First-principles data

According to r2SCAN+rVV10, CuZn(110) on HfO2(101) (tetragonal zirconia structure) has a film–substrate separation of 2.36 Å.
At the r2SCAN+rVV10 level, Fe(110) on HfO2(111) (baddeleyite structure) shows a film–substrate separation of 1.38 Å.
According to r2SCAN+rVV10, calcium fluoride (110) with an aluminum(111) overlayer has a film–substrate separation of 2.31 Å.
According to r2SCAN+rVV10, barium tungstate (101) with a molybdenum(110) overlayer has a film–substrate separation of 2.32 Å.
According to r2SCAN+rVV10, Hf-terminated strontium hafnate (101) with a platinum(001) overlayer has a film–substrate separation of 2.16 Å.
According to r2SCAN+rVV10, Sb(0001) on InTaO4(010) (wolframite structure) has a film–substrate separation of 2.38 Å.
At the r2SCAN+rVV10 level, baddeleyite-structured zirconia(−111) with a silver(001) overlayer shows a film–substrate separation of 1.93 Å.
According to r2SCAN+rVV10, Sr-terminated strontium zirconate (101) with a platinum(111) overlayer has a film–substrate separation of 2.47 Å.
According to r2SCAN+rVV10, zinc fluoride (110) with a cadmium(0001) overlayer has a film–substrate separation of 2.14 Å.
According to r2SCAN+rVV10, calcium fluoride (111) with a cerium(001) overlayer has a film–substrate separation of 2.55 Å.
At the r2SCAN+rVV10 level, Cu(111) on Mg2SiO4(100) (olivine structure) shows a film–substrate separation of 2.19 Å.
According to r2SCAN+rVV10, niobium nitride (110) with a gold(001) overlayer has a film–substrate separation of 2.01 Å.
According to r2SCAN+rVV10, polar orthorhombic hafnia-structured hafnium oxide (210) with a hafnium(0001) overlayer has a film–substrate separation of 1.40 Å.
At the r2SCAN+rVV10 level, corundum-structured alumina(11−20) with a silver(001) overlayer shows a film–substrate separation of 2.08 Å.
According to r2SCAN+rVV10, CuPd(110) on B2O3(01−11) (trigonal boria structure) has a film–substrate separation of 2.06 Å.
At the r2SCAN+rVV10 level, Sn-terminated strontium stannate (010) with a tin(100) overlayer shows a film–substrate separation of 2.18 Å.
At the r2SCAN+rVV10 level, hafnium silicate (100) with a silver(001) overlayer shows a film–substrate separation of 2.11 Å.
At the r2SCAN+rVV10 level, yttrium fluoride (001) with an indium(101) overlayer shows a film–substrate separation of 2.47 Å.
According to r2SCAN+rVV10, lanthanum oxyorthosilicate (100) with an antimony(0001) overlayer has a film–substrate separation of 2.79 Å.
According to r2SCAN+rVV10, yttrium oxyfluoride (0001) with a cadmium(0001) overlayer has a film–substrate separation of 2.98 Å.
At the r2SCAN+rVV10 level, Cu(111) on Pb-ended PbTiO3(100) (tetragonal perovskite structure) shows a film–substrate separation of 2.40 Å.
At the r2SCAN+rVV10 level, yttrium disilicate (111) with a CuAu(101) overlayer shows a film–substrate separation of 1.46 Å.
According to r2SCAN+rVV10, lead fluoride (111) with a gold(001) overlayer has a film–substrate separation of 2.44 Å.
At the r2SCAN+rVV10 level, Al-terminated lithium aluminate (101) with a molybdenum(110) overlayer shows a film–substrate separation of 1.87 Å.